formula	case	functional	defect formation energy [eV]
fluorite-type lutetium dihydride	neutral C interstitial, 24-atom cell, Lu-rich	DFT (PBEsol)	1.5